- GeSi7 [Pmm2, #25]: rSCAN V/N 20.4 Å^3/atom
- Cd2HgBr3I3 [I-4m2, #119], under 1 GPa pressure: PW91 (remark: doubtful) electronic DOS in a window of about ±0.2 eV centered on the Fermi energy 0.037 states/eV per atom